We ran r²SCAN on ScPdAgZn (F-43m) and found that its density of states at the Fermi level is 0.50 per eV per atom.